Simulation summary

With r2SCAN, we obtain for Na₂Cr₃Hf₄Si₃O₂₄ (#1) a calculated least direct gap of 0.41 eV.
Calculations on CsIO₃ (cesium iodate) (#108) with r2SCAN yield a magnetic moment of 0.00 μB/atom.
With the Boltzmann equation for a metal (on r²SCAN's electron-phonon coupling, with PBEsol's spin-orbit correction), we obtain for LuScSbTe (#51) (spin-orbit: if heavy) a phonon-limited resistivity at 300 K in r2SCAN, with any correction for spin-orbit coupling of 26.35 μΩ cm, a phonon-limited resistivity at 300 K along the best direction in r2SCAN, with any correction for spin-orbit coupling of 18.99 μΩ cm, a ratio of the highest to the lowest resistivity by direction in r2SCAN, with any correction for spin-orbit coupling of 1.88, a mean free path of electrons at 300 K in r2SCAN, with any correction for spin-orbit coupling of 9.8 nm, a Drude lifetime of the electrons at 300 K in r2SCAN, with any correction for spin-orbit coupling of 18.7 fs and a resistivity at 300 K of a square wire 8 nm wide in r2SCAN, with any correction for spin-orbit coupling of 34.5 μΩ cm.
Calculations on ScHS (I41md) with r2SCAN yield a bulk modulus of 112 GPa.
With HSE06, we obtain for (SF₃)(BF₄) (trifluorosulfonium tetrafluoroborate) (#19) a calculated band gap of 7.76 eV.
With r²SCAN+rVV10, we obtain for Sr₂LaO₃ (#164) a formation energy of -3.03 eV/atom.
Calculations on NaGeN (#186) with r2SCAN yield a formation energy of -0.18 eV/atom.
With r2SCAN, we obtain for the (114) surface of TaPdPt2 (I4/mmm) a surface energy of 2.37 J/m2.
With r2SCAN, we obtain for Sr3CaO4 (Pm-3m) a calculated band gap of 3.82 eV.
With r²SCAN+rVV10, we obtain for Ba₃LaSb₃ (#161) a magnetic moment of 0.00 μB/atom.
With HSEsol, we obtain for Ga₂AlAs₃ (#156) a calculated least direct gap of 1.67 eV, a calculated band gap with spin-orbit coupling of 1.56 eV, a density of 4.84 g/cm³ and an energy above competing phases of 2 meV/atom.
With r²SCAN+rVV10, we obtain for RhIrSe₃ (#148) a magnetic moment of 0.00 μB/atom.
With r2SCAN, we obtain for Pd₅TlGe (#123) a volume of 16.4 Å³/atom.
With HSE06, we obtain for MgCdP₄ (#7) a calculated band gap of 2.08 eV.
Calculations on Cu₃GeTa₃O₁₁ (#167) with r²SCAN+U yield a volume of 11.1 Å³/atom.
With strained cells' stresses (r²SCAN), we obtain for AgCu₂VSe₄ (#111) (temperature: 600, bands: hse06, carriers: holes, doping: 19) a longitudinal modulus, as AMSET was given it of 54 GPa.
With ensemble Monte Carlo (on r²SCAN's valleys corrected by HSE06), we obtain for InGaSe₃ (#160) (bands: hse06, direction: fastest, kelvin: 300, field: 100, length: 50) a maximum drift velocity of electrons of 1.63 10⁷ cm/s, a field at which electrons reach 90% of their maximum velocity of 20 kV/cm, a field at the electrons' peak velocity of 28 kV/cm, a fall of the electrons' velocity between the field of its maximum and twice that field of 31 %, a drift velocity of electrons at 100 kV/cm of 0.81 10⁷ cm/s and a mean energy of electrons at 100 kV/cm of 0.780 eV.
With Boltzmann equation in PET-MAD, on a structure that the potential relaxed and DFT didn't, we obtain for Cs₂KGaS₃ (#12) (temperature: 300) a mean lattice thermal conductivity at 300 K by the Boltzmann equation in a learned potential of 0.74 W/(m K), a lattice thermal conductivity in its best direction at 300 K by the Boltzmann equation in a learned potential of 0.91 W/(m K), a lattice thermal conductivity in its worst direction at 300 K by the Boltzmann equation in a learned potential of 0.60 W/(m K), a ratio of the best direction's lattice thermal conductivity to the worst's at 300 K by the Boltzmann equation in a learned potential of 1.52, a mean lattice thermal conductivity with one isotope of each element at 300 K by the Boltzmann equation in a learned potential of 0.75 W/(m K) and a mean width of the phonons, as a share of their frequency, at 300 K by the Boltzmann equation in a learned potential of 5.15 %.
With r²SCAN's bands fitted to HSE06's (with spin-orbit coupling), we obtain for SnAs₂ (#55) (temperature: 900, bands: hse06, carriers: holes, doping: 19) a band gap of the bands used, in HSE06 with spin-orbit coupling of 0.88 eV.
Calculations on Al2GeSe (I-42d) with HSE06 with spin-orbit coupling where it matters, at 300 K yield a density-of-states mass of the holes in HSE06 of 2.10 mₑ.
Calculations on the (0001) surface plane of Ta₈MoGa₂Sn (#164) with r2SCAN yield a surface energy of 1.89 J/m2.
Calculations on KBaSb (#194) (temperature: 300) with Boltzmann equation in PET-MAD, on a structure that the potential relaxed and DFT didn't yield a mean lattice thermal conductivity at 300 K by the Boltzmann equation in a learned potential of 0.98 W/(m K), a lattice thermal conductivity in its best direction at 300 K by the Boltzmann equation in a learned potential of 1.08 W/(m K), a lattice thermal conductivity in its worst direction at 300 K by the Boltzmann equation in a learned potential of 0.92 W/(m K), a ratio of the best direction's lattice thermal conductivity to the worst's at 300 K by the Boltzmann equation in a learned potential of 1.18, a mean lattice thermal conductivity with one isotope of each element at 300 K by the Boltzmann equation in a learned potential of 0.98 W/(m K) and a mean width of the phonons, as a share of their frequency, at 300 K by the Boltzmann equation in a learned potential of 3.60 %.
With r2SCAN, we obtain for CuFe₂S₃ (#36) a magnetic moment of 0.00 μB/atom.
Calculations on La3ZnZrSe7 (P63) with r2SCAN yield a formation energy of -1.89 eV/atom.
With r2SCAN, we obtain for PdCu2Te (I4/mmm) a density of 8.00 g/cm³, an energy above competing phases of 118 meV/atom, a cohesive energy of 3.61 eV/atom and a states at Fermi level of 0.65 per eV per atom.
With r2SCAN, we obtain for Ca₂Hg₉Zn₈ (#166) a magnetic moment of 0.00 μB/atom.
Calculations on Hf₃TeS₅ (#157) with r²SCAN+rVV10 yield a volume of 24.4 Å³/atom.
Calculations on SrTaS₃ (#62) with r2SCAN yield a volume of 21.2 Å³/atom.
Calculations on Er5Ga3 (P63/mcm) with r²SCAN+rVV10, from the Fermi surface yield a mean plasma frequency of 1.74 eV.
Calculations on Li₅Al₁₀Nb₃V₂N₂₀ (#4) with r2SCAN yield a magnetic moment of 0.00 μB/atom.
Calculations on the (0001) surface of SnTe2 (P-3m1) with r²SCAN+rVV10 yield a work function of 5.38 eV.
Calculations on V₂W₂FeB₄ (#12) (gap: HSE06) with Meep, on r²SCAN yield a mask's difference in best focus between two pitches of 6.2 nm and a contrast of the mask's dense lines of 94.5 %.